{"formula": "tetragonal Ti₈CN₄", "sg": "P4̄m2", "case": "point defect Nb_{Ti} (site 4 of 4), 1 in every 16 substituted", "xc": "HISS", "mean density of states in a window of roughly ±0.4 eV centred on EF [states/eV per atom]": 0.341}
{"formula": "cubic V₂Pd", "sg": "Fd3̄m", "case": "point defect Hᵢ (q = 0), 24-atom supercell, V-rich conditions", "xc": "AM05", "remark": "doubtful: it includes the strain energy of another functional's geometry", "energy of formation [eV]": 0.04}